{"compound": "chlorine incorporated in place of oxygen in an amorphous InGaZnO4 network quenched at 3 kelvin per picosecond", "system": "avg. over sites", "method": "HSE06 (relaxed in HSE06) + transition-state theory with r2SCAN prefactors", "remark": "a learned potential made the glass; not checked against measurements; a lower hop is often missed; one hop doesn't show how mobile it is", "log10 of the lowest-barrier hop's rate per second (charge +1, Cl moves to another place, at 100 °C)": -16.1, "log10 of the lowest-barrier hop's rate per second (charge +1, Cl moves to another place, at 250 °C)": -7.7, "log10 of the lowest-barrier hop's rate per second (charge +1, Cl moves to another place, at 400 °C)": -3.0}
{"compound": "interstitial O in amorphous In-Ga-O with an In/Ga atomic ratio of 1/1", "system": "avg. over sites", "method": "r2SCAN + transition-state theory", "remark": "a learned potential made the glass; not checked against measurements; it may sooner change its charge at most sites; a lower hop is often missed", "log10 of the lowest-barrier hop's rate per second (charge 0, the O-O bond passes to another pair of O, at 100 °C)": 1.0, "log10 of the lowest-barrier hop's rate per second (charge 0, the O-O bond passes to another pair of O, at 250 °C)": 4.4, "log10 of the lowest-barrier hop's rate per second (charge 0, the O-O bond passes to another pair of O, at 400 °C)": 6.3}